1. H-covered Si(110) surface, apart from the reacting sites, reaction Si3H8(g) → Si2H5* + SiH3* (dissociative adsorption) at two top atoms that surface each other across a trough (bare Si and bare Si), periodic surface cell, 1.25 nm²: RPBE//r2SCAN+rVV10 (remark: r2SCAN+rVV10 missed its lab check on barriers) ΔE‡ (from the adsorbed state) 0.45 eV, transition state energy with respect to the isolated reactants 0.83 eV, energy barrier of the reverse step 2.31 eV, overall energy barrier (largest rise from any state to a later one) 0.83 eV
2. P42/nmc-phase HfO2 with 6.25% Y and 6.25% Sc cation substitution, compensated by vacancies on 3.12% of the O sites, stress-free, Hf28Y2Sc2O62 SQS supercell, one configuration: hybrid DFT (HSE06) (remark: the same calculation in r2SCAN+rVV10 missed its lab check; the tetragonal cell is distorted, and is tetragonal only on average) mean static relative permittivity at constant strain 25.5, ε_min^S (static, smallest principal value) 21.5, intermediate principal static dielectric constant (strain-clamped) 26.7, largest principal static relative permittivity ε^S 28.4
3. CNH2 adsorbed on Mo(110): rev-vdW-DF2 (remark: this method missed its lab check) reaction energy to form it from the gases CH4, NH3 and H2 0.42 eV
4. dissociative electron capture by Te(NCO)2 in the gas phase giving Te(NCO) + NCO⁻: CCSD(T)//ωB97X-D3(BJ) (remark: not checked against measurements) thermochemical threshold at 0 K -1.05 eV
5. InGaZnO4 (P2/m), O vacancy complexed with H at an interstitial site (V_O–H_i), Ga and Zn ordered in rows, charge +1, on the O site with 2 Ga at 1.88 to 2.15 Å and 2 Zn at 1.97 Å, atom: O with 2 Ga at 1.87 to 1.96 Å and 2 Zn at 2.05 to 2.20 Å, 2.6 Å from the defect: DFT (r2SCAN) QTAIM atomic charge of O in the ground state -1.29 e, Bader charge difference Δq of O (defective minus pristine crystal) 0.01 e
6. SiMe2(NMe2)2 adsorbed on fluorinated β-Ga2O3(010), with 2.9 terminal F and 8.7 bridging F per nm², undissociated, 0.73 molecules/nm²: HSE06-D3//r2SCAN+rVV10 (remark: not checked against measurements; the surface is metastable, as it has a lower form) adsorption energy, negative when adsorption is favourable -2.22 eV
7. N vacancy near the heterointerface of Al0.25Ga0.75N grown pseudomorphically on GaN(0001), in Al0.25Ga0.75N, 1.0 Å from interface 1 (GaN (0001), Ga face, against Al0.25Ga0.75N), 4 Ga neighbours: HISS (remark: one site in one model; shallow levels aren't counted) lowest-energy charge state with the Fermi level at the GaN valence band edge 3 e, q(E_F = E_CBM), GaN -1 e
8. Ru (P6_3/mmc), Zn replacing Ru at the peak of the γ-surface path for a 1/3[-12-10] displacement on (10-10): PBEsol on r2SCAN geometries (remark: not checked against measurements) ΔE_seg (site adjacent to the fault plane, nearest position, negative = segregation favored) -0.377 eV, E_seg at the most stable site near the fault, negative for binding -0.544 eV